{"formula": "substitutional Co on the Al site of the Σ9(221)[1-10] symmetric tilt grain boundary in CsCl-type RuAl", "case": "segregant areal density 1.25 nm^-2", "xc": "r2SCAN", "minimum Co–Ru separation [angstrom]": 2.34, "minimum Co–Al separation [angstrom]": 2.72, "net atomic charge of the Co solute from Bader analysis [e]": -0.07, "solute-induced expansion normal to the boundary (relative to the clean boundary) [angstrom]": -0.01}